We ran PBE0-D3(BJ)/SMD//B3LYP-D4 with 12 explicit outer waters on the displacement of 2 H<sub>2</sub>O from aqueous [Fe(H<sub>2</sub>O)<sub>6</sub>]³⁺ by one C<sub>2</sub>O<sub>4</sub>²⁻ ion to form [Fe(C<sub>2</sub>O<sub>4</sub>)(H<sub>2</sub>O)<sub>4</sub>]⁺ (ligand, in any protonation state: oxalate) (remark: the same calculation in ωB97M-V/SMD missed its lab check; the method's mean absolute error on like measurements is 2.2 log units) and found that its log stability constant (log₁₀ K) at 25 °C is 11.2. We ran r2SCAN-D4//ωB97X-D3(BJ) on the appearance of Cl⁺ from gaseous MoCl<sub>2</sub>Br<sub>2</sub> under electron impact (co-products: MoClBr<sub>2</sub> + 2 e⁻) (remark: not checked against measurements) and found that its thermochemical reaction threshold ΔE(0 K) is 16.71 eV. When a suspended (110)-oriented film, 0.81 nm in thickness, of NiAl (nickel monoaluminide) (Pm-3m) (number of atomic layers: 4, T: 300 K, transport axis: [1-10]) is calculated with RPBE on rescaled r2SCAN geometries (remark: not checked against measurements), the width-normalized ballistic conductance at ΔE<sub>F</sub> = -0.2 eV is 8.79 G₀/nm, the width-normalized ballistic conductance at ΔE<sub>F</sub> = -0.1 eV is 10.3 G₀/nm, the width-normalized ballistic conductance at ΔE<sub>F</sub> = +0.1 eV is 11.5 G₀/nm and the width-normalized ballistic conductance at ΔE<sub>F</sub> = +0.2 eV is 11.7 G₀/nm. When the reaction C5H7O2* + H2O → Hacac + OH* at a full inhibitor layer of acetylacetone (enol) (bound by Hacac + OH* → C5H7O2* + H2O; 3.1 per nm²) on amorphous Ta<sub>2</sub>O<sub>5</sub> with 4.7 OH/nm² (supercell area of 1.27 nm²) is calculated with rev-vdW-DF2//r2SCAN+rVV10 (remark: r2SCAN+rVV10 missed its lab check on layers' densities and losses; one patch of a glass that a learned potential made; the slab has a lower form), the reaction energy before product desorption, relative to the separated reactants is -0.37 eV, the reaction energy between isolated reactants and isolated products is 0.84 eV, the reaction energy from the separated reactants to the separated products, with the surface annealed is 0.71 eV and the product desorption energy is 1.21 eV. When the reactant complex of the gas-phase abstraction Co(tmeda)Cl2 + CH3 → Co(tmeda)Cl + CH3Cl (triplet; tmeda: tetramethylethylenediamine) is calculated with ωB97X-D3(BJ) (remark: spin-contaminated), the ΔS(298 K, 1 bar) relative to separated reactants is -167.5 J/(mol K), the length of the additional Co-C bond between the two reactants is 1.99 Å, the Mayer bond order of the additional Co–C bond between the two reactants is 0.88, the Hirshfeld charge of the first reactant fragment is 0.02 e and the net spin population on the first reactant fragment is 2.33. We ran r2SCAN+rVV10//rev-vdW-DF2 on cyclo[C(O)CCHCHCHCHCHCH]* → cyclo[C(O)CCCHCHCHCHCH]* + H* on Cu(111) (remark: not checked against measurements) and found that its surface reaction energy ΔE, each adsorbate in its own cell is 0.61 eV. We ran r2SCAN+rVV10 on the etch step (*Si)2(*SiF)SnF + HF(g) → (*Si)2SnF2 + *SiHF (HF breaking the Sn-Si dimer bond; Sn in place of the reacting Si atom) on Si(100)-(2×1), with one F on each dimer atom (1.18 nm² cell) and found that its Sn-F distance at the transition state (a bond that the reaction forms) is 2.19 Å, its Si-H distance at the transition state (a bond that the reaction forms) is 2.04 Å, its fluorine–hydrogen separation in the transition state for the bond that breaks is 1.06 Å, its tin–silicon separation in the transition state for the bond that breaks is 3.23 Å and its TS imaginary frequency (lower bound) is 287 cm⁻¹. We ran HSE on a Li<sub>i</sub> center in cubic boron arsenide (q = +1) and found that its isotropic on-site force constant of Li is 7.5 eV/Å². We ran r2SCAN+rVV10 on a Zr atom (bonded to 4 N, and to N of the surface) of intact adsorbed Zr(NMe2)4 on amorphous Si3N4 with 4.3 NH2 and 4.3 NH per nm² (coverage 0.86 per nm²) (remark: one small patch, and a learned potential made the glass; the surface is metastable, as it has a lower form; partly dissociated, with a bond stretched by over 18%; a bond of the surface opens) and found that its shortest Zr–N bond length is 2.04 Å, its maximum Zr–N bond length is 2.45 Å, its Zr–N bond length to the surface is 2.39 Å and its height h above the top non-H atom of the adsorbate-free slab is 1.5 Å. When S at the Ru/TiN coincidence phase boundary, (0001) plane of Ru against the Ti-terminated (111) plane of TiN (substituting for Ru 0.7 Å from the interface plane, one solute atom per 1.01 nm², matched at 16:13 surface cells, rotated by 13.9°, TiN strained by 0.3% and 0.3%) is calculated with r²SCAN (remark: not checked against measurements; an idealized interface, with no sites tried inside the TiN), the impurity segregation energy with respect to the substitutional position in bulk Ru (negative = attractive) is -1.36 eV. We ran optB88-vdW//rev-vdW-DF2 on the reaction MoCp2* → Mo(cyclo[CCHCHCHCH])(Cp)* + H* on Mo(321) (remark: the same calculation in rev-vdW-DF2 missed its lab check) and found that its activation energy from the adsorbed reactant is 0.53 eV. When cyclo[CH(O)CHCHCHCHCH]* → cyclo[CCHCH(O)CHCHCH]* + H* on Rh(211) is calculated with RPBE//rev-vdW-DF2 (remark: not checked against measurements), the surface reaction energy ΔE, each adsorbate in its own cell is 0.64 eV. When an O vacancy with added H and OH near the interface of amorphous SiO2 on amorphous InGaZnO4 (model 2) (5.7 Å into the amorphous SiO2 from interface 1) is calculated with HISS (remark: one site in one model; a lower structure may be missing; not checked against measurements), the binding energy (positive if bound) relative to a free H atom and a free OH radical (charge 0 before and after) is 7.05 eV, the binding energy (positive if bound) relative to a free H atom and a free OH radical (Fermi level at the VBM of amorphous InGaZnO4) is 2.84 eV, the binding energy (positive if bound) relative to a free H atom and a free OH radical (Fermi level at mid-gap of amorphous InGaZnO4) is 6.40 eV and the binding energy (positive if bound) relative to a free H atom and a free OH radical (Fermi level at the CBM of amorphous InGaZnO4) is 7.05 eV. When the aqueous cleavage of the Hf-O bond of Hf(OH)3-OZr(OH)3 (a cluster model of doped or mixed HfO2) by F⁻ (3 additional explicit water molecules, 1 M etchant, pathway in which the metal first binds the incoming group) is calculated with PBE0-D3(BJ)/SMD//B3LYP-D4 (remark: this method missed its lab check; includes the metal's uptake of water; the metal may hold too few waters; forms with a further bridge, which can be much lower, were left out), the Gibbs free energy of the product complex relative to the separated reactants at 25 °C is -52.4 kJ/mol. We ran HSE06 (partly with r2SCAN force constants) + T-matrix and Boltzmann transport on a Ta<sub>B</sub> center in zinc-blende boron nitride (charge-neutral, N↑ − N↓ = 2) (remark: the same calculation in r2SCAN missed its lab check; leaves out scattering by the defect's spin or reorientation; the force constants are rough) and found that its defect density required to reduce the lattice thermal conductivity by 10% at room temperature is 2.2e+18 cm^-3 and its defect density required to reduce the lattice thermal conductivity by 50% at room temperature is 4.1e+19 cm^-3. When Ru (ruthenium) (Fm-3m) (stretched along [100], otherwise unconstrained) is calculated with r²SCAN (remark: not checked against measurements; approximate; only a few wavevectors were tested), the σ<sub>true</sub> at first loss of stability (by phonon softening) is 22.6 GPa and the tensile ε<sub>eng</sub> at instability onset is 6.9 %. When Y-substituted wurtzite Al<sub>0.75</sub>Sc<sub>0.25</sub>N (16.7% cation-site substitution) (Al<sub>28</sub>Sc<sub>12</sub>Y<sub>8</sub>N<sub>48</sub> SQS (one configuration), (0001) film strained biaxially by +3%, homogeneous +P to -P or reverse switching through the layered hexagonal structure) is calculated with GGA-PBEsol (remark: the same calculation in r2SCAN+rVV10 missed its lab check; real films switch at far lower fields), the E<sub>c</sub>,int from the path's maximum slope, forward direction is 8.6 MV/cm and the intrinsic E<sub>c</sub> from the steepest slope of the path (backward) is 8.7 MV/cm. When a pair of neutral Cu and Sr atoms in vacuum (lowest state identified, atoms colliding head-on, vs. initial relative kinetic energy) is calculated with scalar-relativistic PBE0 (remark: not checked against measurements), the r<sub>min</sub>(E = 1000 eV) is 0.599 Å and the r<sub>min</sub>(E = 3000 eV) is 0.4167 Å. We ran HSE on a Si vacancy near the SiO<sub>2</sub>/Si(111) interface (0.9 Å on the Si side of interface 1, site with 1 O and 3 Si bonded neighbours) (remark: one site in one model) and found that its M<sub>tot</sub> (spin) for charge state -1 is 1 μB, its shortest distance between neighboring atoms across the vacancy, O-Si, charge state -1 is 1.71 Å and its largest local magnetic moment by Hirshfeld analysis, on Si, charge state -1 is 0.29 μB. When an O atom (bonded to 1 In, 2 Ga and 1 Zn; 3.95 Å from the defect) at an O vacancy (charge 0; the missing O was bonded to 2 Ga and 2 Zn; nearest metals Ga at 1.5 Å, Zn at 1.8 Å, Zn at 1.9 Å, Ga at 2.4 Å and Zn at 3.5 Å) in amorphous InGaZnO4 (cooled at 3 K/ps) is calculated with HSE06 on r2SCAN geometries (remark: such values missed their lab check; a learned potential made the glass), the C_Q(¹⁷O) is -3.43 MHz. We ran r2SCAN+rVV10 on the reaction butanal → C4H8O(CH3)* (in which the surface's Si-C bond parts, with what it took from the surface in brackets) on methylated amorphous SiO2 (a model of SiOCH), with 2.8 Si-CH3 and 1.4 OH per nm² (1.45 nm² cell) (remark: one patch of a glass that a learned potential made; the slab may have a lower form) and found that its d(O–Si) of the new bond in the product is 1.59 Å and its length of the new C-C bond in the product is 1.51 Å. We ran CCSD(T)//ωB97X-D3(BJ) on the gas-phase ion-pair formation e⁻ + ZnMe(GeH3) → Zn(GeH3)⁺ + CH3⁻ + e⁻ (remark: not checked against measurements) and found that its thermochemical reaction threshold ΔE(0 K) is 9.87 eV. When a N<sub>Al</sub> center in AlN (aluminum nitride) (ground-state configuration in each charge state) is calculated with DD-r2SCAN (remark: not checked against measurements), the relaxation volume in charge state +2 with the Fermi level at the valence band maximum is -10.3 Å3, the relaxation volume at charge +2, Fermi level at the bottom of the conduction band is 3.8 Å3, the ∂E^f/∂ε<sub>biax</sub>, (001) plane, tensile ε > 0, q = +2, E<sub>F</sub> = VBM is 412 meV/% and the rate of change of formation energy with axial tensile strain, stress applied along [100] only, charge +2, electron chemical potential at the valence band maximum is 147 meV/%. We ran ωB97M-V/C-PCM//B3LYP-D4 on aqueous-phase scission by HCl of the In–O linkage in the [In(OH)<sub>3</sub>–OSi(OH)<sub>3</sub>]⁻ cluster representing a silicate of indium (explicit solvation by 3 extra waters, 1 molar etchant in preassociated form, bond from metal to entering group formed first) (remark: this method missed its lab check; the change with temperature is unreliable; the metal has fewer neighbors than in many solids, so may react far more easily than its film; the metal may hold too few waters; ωB97M-V's barriers on metals are below measured ones; forms with a further bridge, which can be much lower, were left out) and found that its base-10 logarithm of the per-bond Eyring rate in s⁻¹ at 80 °C and a pre-associated etchant concentration of 1 mol L⁻¹ is 7.2. We ran one-shot HSE06 on r2SCAN+rVV10 orbitals and geometries on a free-standing HfO<sub>2</sub> slab (parent phase: monoclinic P21/c, orientation: (-101), cation layers: 8) (after adsorption of 1 H<sub>2</sub>O per 35 Å² on each of the two surfaces) (remark: not checked against measurements; sensitive to the arrangement of H; the k-mesh can miss a band edge) and found that its electron affinity E<sub>vac</sub> − E<sub>C</sub> (bulk E<sub>C</sub>, avg. of both faces) is 1.97 eV. We ran harmonic transition-state theory on rev-vdW-DF2 on the reaction NH<sub>2</sub>* + O* → NH* + OH* on Si-terminated NiSi<sub>2</sub>(111) (remark: this method missed its lab check on barriers) and found that its base-10 logarithm of the per-site forward rate constant in s⁻¹ at 200 °C and unit coverages is 9.7, its base-10 logarithm of the per-site forward rate constant in s⁻¹ at 300 °C and unit coverages is 9.9, its base-10 logarithm of the per-site forward rate constant in s⁻¹ at 400 °C and unit coverages is 10.1 and its log10 of the reverse rate coefficient in s⁻¹ per surface site at 300 °C, for unit coverages of the reacting species is 11.5. When a pair of neutral Zn and La atoms in vacuum (classical trajectories on the repulsive branch of the lowest potential curve found, La impinging on stationary Zn, laboratory impact energy) is calculated with scalar-relativistic r2SCAN (remark: not checked against measurements), the nuclear stopping cross-section ε<sub>n</sub> at an incident energy of 312 eV is 624 eV Å², the nuclear stopping cross-section ε<sub>n</sub> at an incident energy of 937 eV is 1170 eV Å², the nuclear stopping cross-section ε<sub>n</sub> at an incident energy of 3125 eV is 2210 eV Å² and the nuclear stopping cross-section ε<sub>n</sub> at an incident energy of 9374 eV is 3520 eV Å². When the reaction CH3CH2CH3* → CH3CH2CH2* + H* on Si-terminated PtSi(011) (axes b < a < c) is calculated with RPBE//rev-vdW-DF2 (remark: the reactant is unbound in this method, so this means little), the activation energy from the adsorbed reactant is 1.45 eV. We ran RPBE on a W<sub>Al</sub> center in CuAl<sub>2</sub> (copper dialuminide) (I4/mcm) (remark: not checked against measurements) and found that its defect formation energy relative to the lowest-energy W site at the Cu-rich limit where a native defect becomes spontaneous is 0.00 eV, its defect formation energy relative to the lowest-energy W site at the Al-rich limit where a native defect becomes spontaneous is 0.42 eV and its defect formation energy relative to the lowest-energy W site, with chemical potentials halfway between their extremes is 0.00 eV. We ran GGA-PBEsol on W-for-Ti substitution at the (113) twin interface in TiSi<sub>2</sub> with the C54 structure (area per solute 0.72 nm², axis convention a < b < c) (remark: not checked against measurements) and found that its ΔE<sub>seg</sub> for the lowest-energy segregation site, bulk TiSi<sub>2</sub> substitutional reference (negative = attractive) is 0.06 eV. We ran HSE on a substitutional chlorine impurity (Cl_O) in amorphous In-Ga-Zn-O of composition In:Ga:Zn = 1:3:2 (on O site, pre-defect bond distances 1.82 Å to Ga and 1.99/2.00/2.02 Å to Zn, E<sub>C</sub> − E<sub>F</sub> = 0, w.r.t. ½Cl<sub>2</sub> and ½O<sub>2</sub>) (remark: a learned potential made the glass; not checked against measurements; one site in one model) and found that its E^f (q = +1) is 2.55 eV. When the CHCCHCHC* fragmentation step giving CCHCHC* + CH* on an Co(0001) slab is calculated with r2SCAN+rVV10//rev-vdW-DF2 (remark: the same calculation in rev-vdW-DF2 missed its lab check; its magnetic state may differ from rev-vdW-DF2's), the activation energy from the adsorbed reactant is 1.39 eV.